Computed values

compound & symmetry & case & method & result \\
\hline
CFTSe & No. 42 & - & PBE & magnetic moment 0.00 μB per atom \\
InGa$_3$P$_3$Sb & No. 25 & -2.4% uniaxial strain along [100] & GFN1-xTB (tight binding) & energy relative to the unstrained cell 4.214 meV/atom; uniaxial stress, positive in tension -2.300 GPa \\